{"compound": "CaNb2Ru3", "space_group": "#123", "method": "r2SCAN meta-GGA", "volume [Å³/atom]": 17.2}
{"compound": "V4Cr2Mn3", "space_group": "#164", "method": "DFT (PBEsol)", "volume [Å³/atom]": 11.5}
{"compound": "Ti2Co3Al", "space_group": "#65", "method": "PET-OMat-S (machine-learned potential)", "volume [Å³/atom]": 12.7}
{"compound": "Co11Pb3Si2", "space_group": "#123", "method": "DFT (PBEsol)", "volume [Å³/atom]": 12.5}
{"compound": "Mg4CoRh3Si2", "space_group": "#38", "method": "MACE-MPA-0 (machine-learned potential)", "volume [Å³/atom]": 15.6}
{"compound": "La2Ni3Pd2Au2", "space_group": "#42", "method": "HSE12s", "volume [Å³/atom]": 17.7}
{"compound": "Mg6Sn5Bi", "space_group": "#71", "method": "r2SCAN+D3(BJ)", "volume [Å³/atom]": 23.5}
{"compound": "CaSnSeO6", "space_group": "P312", "method": "MACE-MPA-0 (machine-learned potential)", "volume [Å³/atom]": 13.2}
{"compound": "WNi3Zn2", "space_group": "#123", "method": "r2SCAN+rVV10", "volume [Å³/atom]": 11.9}
{"compound": "Mn2FeSn", "space_group": "Cmcm", "method": "PET-OMat-S (machine-learned potential)", "volume [Å³/atom]": 14.6}
{"compound": "BaCaCdAsBi", "space_group": "#36", "method": "r2SCAN meta-GGA", "volume [Å³/atom]": 31.8}
{"compound": "Fe2Pd8Sb", "space_group": "#12", "method": "r2SCAN meta-GGA", "volume [Å³/atom]": 15.1}
{"compound": "Zr2PtGe2", "space_group": "C2/m", "method": "DFT (PBEsol)", "volume [Å³/atom]": 17.8}
{"compound": "Sc6AlN7", "space_group": "#12", "method": "r2SCAN meta-GGA", "volume [Å³/atom]": 11.0}
{"compound": "ZrPt2S2Se4", "space_group": "#8", "method": "r2SCAN+D3(BJ)", "volume [Å³/atom]": 21.9}
{"compound": "TiW5Al2", "space_group": "P-4m2", "method": "HSE06 hybrid DFT", "volume [Å³/atom]": 15.3}